Compound; Case; Theory; Remark; E_seg vs. substitutional solute in bulk Cu (E_seg < 0: segregation favored) [eV]
Cl at the Σ9 symmetric tilt grain boundary with [1-10] tilt axis and (114) habit plane in fcc Cu; substituting on the most compressed Cu site, one solute atom per 1.08 nm²; r²SCAN; this method missed its lab check; -0.21